Bi2SnS4 [C2/m] by r²SCAN+rVV10 => Bader volume averaged over Bi sites 22.6 Å3, Bader volume averaged over Sn sites 21.5 Å3, Bader volume averaged over S sites 27.9 Å3